DFT results

## β-Si3N4(0001) with 6.0 NH2 and 6.0 NH per nm², band of the antisymmetric N-H stretch of weakly hydrogen-bonded NH2 bonded to Si (4 modes per cell) at the reacting site before the step N-H* + SiMe3(NMe2) → N-SiMe2(NMe2)* + CH4, 1.5 nm² cell
r2SCAN+rVV10 results
remark: such values missed their lab check in r2SCAN+rVV10; rough for a hydrogen-bonded group
anharmonic wavenumber estimated from a Morse potential: 3441 cm⁻¹